Bi1 Nb1 Se6 Sr2 (P4/mmm)
functional: PBEsol
remark: doubtful: it includes the strain energy of another functional's geometry
E_f: -0.84 eV/atom

Fe3IrPt3Ni5 (Pmmm)
functional: MACE-MPA-0 (machine-learned potential)
E_f: -0.09 eV/atom

As1 P3 Rh6 Sc1 (P-6)
functional: MACE-MPA-0 (machine-learned potential)
E_f: -0.84 eV/atom

Al1 In1 O3 (C2/m)
functional: PBEsol
E_f: -2.19 eV/atom